Calculated properties

crystal  space group  case  method  remark  result
clean α-Al$_{2}$O$_{3}$(0001)  -  surface Al atom (bonded to 3 O, and to Cl of the adsorbate; 0.4 Å above the adsorbate-free surface's top heavy atom; one of 3 alike) beside reacted NbCl5 (split into Cl4Nb (on Al and O) and Cl (on Al)), coverage 0.73 per nm²  r²SCAN+rVV10  other products may be lower  shortest bond length Al-O 1.70 Å; longest bond length Al-O 1.81 Å; bond length Al-Cl (to the adsorbate) 2.24 Å
unimolecular decomposition of the free PO$_{2}$Br cation to O + POBr⁺  -  -  ωB97M-V//ωB97X-D3(BJ)  not checked against measurements  dissociation energy at 0 K 3.73 eV
HfZrO$_{4}$  Pc  Zr vacancy (VZr), net spin 0 μB at charge -2 and 1 μB at charge -3, in a metastable form at charge -2  HSE06  a lower electronic state was found; one charge is never the lowest (negative U); the host also self-traps holes; such barriers missed their lab check, and real ones can be far lower  classical capture barrier from the configuration-coordinate curves (hole capture at charge -3) 0.16 eV
gaseous Ir(OH)2  -  name: dihydroxoiridium  ωB97M-V without VV10//ωB97X-D3(BJ)  a ground state's spin is unsure; spin-contaminated  dipole moment 0.03 D
Cu3Al  Pmmn  r2SCAN structure, axes a < c < b  LAK  -  ballistic conductance per area (across the (001) plane) 0.913 ×10¹⁵ S/m²; ballistic conductance per area (across the (100) plane) 1.06 ×10¹⁵ S/m²; ballistic conductance per area (across the (010) plane) 0.917 ×10¹⁵ S/m²; ballistic conductance per area (across the (110) plane) 0.989 ×10¹⁵ S/m²; ballistic conductance per area (across the (101) plane) 1.00 ×10¹⁵ S/m²; ballistic conductance per area (across the (011) plane) 0.938 ×10¹⁵ S/m²
ZrF$_{3}$(PH$_{3}$)⁺ formation from gas-phase ZrF$_{4}$(PH$_{3}$) (e⁻ + ZrF$_{4}$(PH$_{3}$) → ZrF$_{3}$(PH$_{3}$)⁺ + F + 2e⁻)  -  -  r²SCAN-D4//ωB97X-D3(BJ)  not checked against measurements  thermochemical threshold energy at 0 K 12.88 eV
CH$_{2}$OH* → CH$_{2}$* + OH* on Si-terminated tetragonal WSi$_{2}$(112)  -  -  harmonic transition-state theory on rev-vdW-DF2  this method missed its lab check on barriers  log10 of the forward rate constant in s⁻¹ (200 °C) 3.3; log10 of the forward rate constant in s⁻¹ (300 °C) 4.8; log10 of the forward rate constant in s⁻¹ (400 °C) 5.9
C  Fd-3m  Ca on C's site  r²SCAN with HSE06 band edges  an unsure finite-size correction; the host's gap may be too narrow  transition level above valence band (+2/+1) 0.99 eV; transition level below conduction band (+2/+1) 4.31 eV
amorphous HfO$_{2}$ with 6.7 OH/nm²  -  bis(cyclopentadienyl)dimethylhafnium adsorbed on a full inhibitor layer of acetic acid (bound by AcOH + OH* → C2H3O2* + H2O; 6.7 per nm²), 1.19 nm² cell, gas at 10 Pa  transition-state theory on r²SCAN+rVV10  not checked against measurements; one patch of a glass that a learned potential made; with estimated vibrations  log10 of the equilibrium fractional coverage by the intact molecule, ignoring reactions (250 °C) -6.9
Ru(0001), with a quarter layer of O in hcp hollows (2×2)  -  C atom (bonded to 2 H, and to 3 Ru of the surface) of intact adsorbed CH2, coverage 0.99 per nm²  r²SCAN ΔSCF on r²SCAN+rVV10 geometries  -  core-level C 1s binding energy (from the Fermi level, calibrated to one measured line) 283.46 eV
half-displacement state of (0001)-plane slip along 1/3[1$\bar{1}$00] in random hcp Ru$_{0.667}$Mo$_{0.333}$  -  without segregation  PBEsol on r²SCAN geometries  not checked against measurements  generalized stacking fault energy 635 mJ/m²
La$_{3}$Tl$_{5}$  Cmcm  r2SCAN structure, axes b < a < c  HSE06  -  product ρλ of resistivity and mean free path (constant mean free path, along a) 29.2 ×10⁻¹⁶ Ω m²; product ρλ of resistivity and mean free path (constant mean free path, along b) 37.5 ×10⁻¹⁶ Ω m²; product ρλ of resistivity and mean free path (constant mean free path, along c) 28.3 ×10⁻¹⁶ Ω m²; product ρλ of resistivity and mean free path (constant mean free path, from the conductivity's mean over directions) 31.2 ×10⁻¹⁶ Ω m²